optB88-vdW//rev-vdW-DF2 run on reaction Ru(C6H6)(chd)* → Ru(C6H6)* + chd* on Ru(10-15) precovered with 5.9 O per nm², 1.69 nm² cell, chd: 1,3-cyclohexadiene (remark: the same calculation in rev-vdW-DF2 missed its lab check on clean surfaces' barriers; the layer rearranges into a higher form than its reference, and a lower one may exist; an adsorbate's ring lies on the surface, and has nearly left its metal; the barrier may be far too high, as the path may not begin at the reactant's lowest pose; the search may have missed a lower arrangement of the layer; no saddle was found on the path) finished: ΔE_max of the proposed path vs. adsorbed reactant = 0.56 eV